DFT results

F₂OSeSm₂ (No. 176) was studied in DFT-r2SCAN, where its nearest neighbours (Sm–O) equals 2.31 Å, its nearest neighbours (Sm–F) equals 2.40 Å and its nearest neighbours (Sm–Se) equals 3.08 Å. Within r2SCAN+rVV10, C2H9AsN4O4S (P-1) is found to have an electron density of states mass of 8.1 m_e, an effective density of conduction states at 300 K of 5.7e+20 per cm³, a distance to the next conduction band of 0.17 eV, a hole mass of 7.5 m_e, a hole density of states mass of 6.9 m_e and an effective density of valence states at 300 K of 4.5e+20 per cm³. Within r2SCAN+U+rVV10, Cl₇Li₂Mn₂ (No. 12) is found to have a volume of 24.4 Å³/atom. C5H8N4O6 (P-1) was studied in r2SCAN+rVV10, where its electrons per atom (filled shells, N 2p) equals 3.0 and its band centre from the valence band top (filled shells, N 2p) equals -5.65 eV.